[RPBE] the CsCl-type IrAl(110) / 4 atomic planes of bcc Ta(110) / CsCl-type IrAl(110) junction, listed from the bottom up, matched at 4:6:4 surface cells, strained by up to 3.1%, each crystal's close-packed rows turned from the last one's by 16° then 16° (remark: the same calculation in r2SCAN missed its lab check; an idealized interface): work of adhesion (between the lower IrAl and the Ta) = 3.67 J/m²
[RPBE] N-terminated rock-salt TaN(111) / MnP-type NiSi(010) junction, listed from the bottom up, matched at 10:3 surface cells, strained by up to 1.7%, each crystal's close-packed rows turned from the last one's by 7° (remark: the same calculation in r2SCAN missed its lab check; an idealized interface; a layer is distorted or partly rebuilt; counted to the lower form of the bare face): work of adhesion per unit area for NiSi atop TaN = 1.01 J/m^2
[r2SCAN] 7 atomic planes of N-terminated cubic (rock-salt) TaN(111) sandwiched between two fcc Al(111) electrodes, listed from the bottom up, matched at 16:13:16 surface cells, strained by up to 0.5%, each crystal's close-packed rows turned from the last one's by 14° then 14°, the two leads aligned (remark: this method missed its lab check; an idealized interface; a layer is distorted or partly rebuilt; counted to the lower form of the bare face): work of adhesion (W_adh) of the TaN interlayer to the lower Al = 1.56 J/m^2
[rev-vdW-DF2] bcc W(110) / one sheet of h-BN / bcc W(110) junction, listed from the bottom up, matched at 7:9:7 surface cells, strained by up to 1.6%, each crystal's close-packed rows turned from the last one's by 6° then 6°, taking the sheet's zigzag rows (remark: the same calculation in r2SCAN missed its lab check; an idealized interface; a layer is distorted or partly rebuilt): work of adhesion (between the lower W and the h-BN) = 1.28 J/m²